Simulation summary

crystal & space group & functional & remark & highest phonon wavenumber at q = 0 (without LO–TO splitting) [cm-1] \\
\hline
PbCdF6 & #148 & DFT-r2SCAN & without LO-TO splitting & 537 \\